Compound	Symmetry	Method	Computed band gap [eV]
C₁₄H₁₆B₂F₄N₄	P2₁/c, no. 14	HSE	2.5
Ti₄Mo₂Si₅	Ibam, no. 72	r²SCAN	0.0
Na₃Ce₂PuS₆	C2/m, no. 12	HSE	2.8
V6PdAs	Pm-3	r²SCAN	0.0